Simulation summary

Compound  Case  Method  Remark  Result
disordered RuO2 layer on Ru(0001), with 3.8 OH per nm² (a model of ruthenium's native oxide)  reaction [C6H6N]* + MoCl5 → Cl* + [C6H6N]MoCl4 at a full inhibitor layer of aniline (bound by aniline + OH* → C6H6N* + H2O; 3.8 per nm²), 1.57 nm² cell  r2SCAN+rVV10  not checked against measurements; a structure isn't fully relaxed; from a constrained structure, not a true saddle; one patch of a glass that a learned potential made  transition-state energy relative to the separated reactants 0.01 eV
a-Si3N4 surface bearing 4.3 NH2 groups and 4.3 NH groups per nm²  reaction [C2H5S2]* + Ru(tmm)(CO)3 → [C2H5S2]Ru(tmm)(CO)2* + CO (Ru(tmm)(CO)3 = tricarbonyl(trimethylenemethane)ruthenium) at a full inhibitor layer of 1,2-ethanedithiol (bound by ethanedithiol + NH2* → C2H5S2* + NH3; 3.4 per nm²), less one molecule per cell,, 1.16 nm² periodic slab, gas held at 10 Pa  transition-state theory on optB88-vdW//r2SCAN+rVV10  not checked against measurements; an unconfirmed saddle; its edge-sharing tetrahedra may be unusually reactive; one patch of a glass that a learned potential made; the reference layer relaxed to a lower form; the slab has a lower form; with estimated vibrations  log10 of the reverse rate constant in s⁻¹ at 250 °C 5.0; log10 of the fraction of impinging molecules that react at 250 °C -14.0
amorphous WO3 with 4.1 OH per nm² (a model of tungsten's native oxide), carrying the product of O-H* + Mo(NtBu)2(NMe2)2 → O-Mo(NtBu)2(NMe2)* + HNMe2  H2 adsorbed, 1.46 nm² surface unit cell  r2SCAN+rVV10  one patch of a glass that a learned potential made; the precursor's own reaction is doubtful  Δμ per cell on adsorption (positive for positive end outward) -0.01 e Å; ZPE correction to E_ads 0.06 eV; harmonic ΔS of adsorption at 250 °C and 1 bar -80 J/(mol K)
bare (110) face of molybdenum  MoCl5 adsorbed on a full inhibitor layer of octylphosphonic acid (bound by OctPO3H2 → PC8H18O3* + ½ H2; 5.9 per nm²), less one molecule per cell,, 1.54 nm² surface unit cell  r2SCAN+rVV10  not checked against measurements; the adsorbed precursor is ionized, so this holds only at about one per cell; the reference layer relaxed to a lower form  non-dissociative adsorption energy (negative if bound) -1.61 eV